NbZrO4 (P-4m2) / DFT (PBE) / calculated density 6.165 g/cm³ / mean distance to the closest neighbouring atom 2.059 Å / length of lattice vector a 3.593 Å / c 5.176 Å
TaNbSe5 (Pmm2) / DFT (r2SCAN) / calculated density 4.736 g/cm³ / mean distance to the closest neighbouring atom 2.385 Å / length of lattice vector a 4.754 Å / lattice parameter b 15.27 Å / c 6.461 Å / mean distance between the Se site and its first-shell neighbors 2.639 Å
BaHfAu4Al4 (P4mm) / DFT (PBE) / calculated density 9.756 g/cm³ / mean distance to the closest neighbouring atom 2.683 Å / length of lattice vector a 4.397 Å / c 10.67 Å / average Hf-site bond length (16 nearest neighbors) 3.311 Å
rutile-type ZrO2 (P42/mnm) / DFT (PBEsol) / calculated density 5.399 g/cm³ / mean distance to the closest neighbouring atom 2.093 Å / length of lattice vector a 4.842 Å / c 3.233 Å / shortest Zr nearest-neighbor distance 2.093 Å [experimental value: ZrO2 (phase not stated): density = 6.1 g/cm³ (ceramic, hot isostatically pressed)]
ZnCl2 (R-3m) / PBE+D3(BJ) / calculated density 3.549 g/cm³ / mean distance to the closest neighbouring atom 2.469 Å / length of lattice vector a 3.554 Å / c 17.48 Å / shortest Zn nearest-neighbor distance 2.469 Å [experimental value: ZnCl2 (tetragonal): density = 2.907 g/cm³]
rocksalt ZrN (Fm-3m) / DFT (PBEsol) / calculated density 7.397 g/cm³ / length of lattice vector a 4.555 Å [experimental value: density = 7.18 g/cm³, a = 4.567 Å (NaCl type)]
Hf3Cu (Pm-3m) / DFT (r2SCAN) / calculated density 12.98 g/cm³ / length of lattice vector a 4.247 Å
Li2TaSbO6 (R3) / DFT (PBEsol) / calculated density 6.566 g/cm³ / mean distance to the closest neighbouring atom 1.966 Å / length of lattice vector a 5.138 Å / c 13.69 Å / average Sb-site bond length (6 nearest neighbors) 1.992 Å
Cd2ZnF6 (Immm) / DFT (PBEsol) / calculated density 6.174 g/cm³ / mean distance to the closest neighbouring atom 2.207 Å / length of lattice vector a 3.760 Å / lattice parameter b 5.269 Å / c 10.97 Å / average Cd-site bond length (8 nearest neighbors) 2.313 Å
W7Co (C2/m) / DFT (r2SCAN) (remark: not the ground state) / calculated density 18.08 g/cm³ / mean distance to the closest neighbouring atom 2.703 Å / length of lattice vector a 5.434 Å / lattice parameter b 8.857 Å / c 5.445 Å / cell angle beta (conventional cell) 109.4 deg
Mg2Sn2GeO8 (C2/m) / DFT (r2SCAN) / calculated density 5.011 g/cm³ / mean distance to the closest neighbouring atom 1.940 Å / length of lattice vector a 12.98 Å / lattice parameter b 3.103 Å / c 9.834 Å / cell angle beta (conventional cell) 125.5 deg
SnAs2P2I2 (R3m) / PBE+D3(BJ) / calculated density 5.625 g/cm³ / mean distance to the closest neighbouring atom 2.717 Å / length of lattice vector a 3.908 Å / c 39.12 Å / mean distance between the As site and its first-shell neighbors 2.792 Å
Al6PAs5 (P3m1) / DFT (PBE) / calculated density 3.403 g/cm³ / mean distance to the closest neighbouring atom 2.454 Å / length of lattice vector a 4.017 Å / c 19.81 Å / average Al-site bond length (4 nearest neighbors) 2.466 Å
Ba2HfMnO6 (P4/mmm) / DFT (PBE) (remark: not the ground state) / calculated density 7.449 g/cm³ / mean distance to the closest neighbouring atom 2.158 Å / length of lattice vector a 5.702 Å / c 4.142 Å / average Hf-site bond length (6 nearest neighbors) 2.090 Å
zincblende Si0.5Ge0.5 (F-43m) / DFT (r2SCAN) / calculated density 3.928 g/cm³ / mean distance to the closest neighbouring atom 2.400 Å / length of lattice vector a 5.543 Å / shortest Si nearest-neighbor distance 2.400 Å
NaNbO3 (Pm-3m) / DFT (LDA) / calculated density 4.600 g/cm³ / mean distance to the closest neighbouring atom 2.110 Å / length of lattice vector a 3.897 Å / average Nb-site bond length (6 nearest neighbors) 1.948 Å [experimental value: a = 3.9 Å (E2_1 (perovskite type), listed as cubic, diffraction); NaNbO3 (lueshite, Pbcm): density = 4.575 g/cm³ (X-ray density)]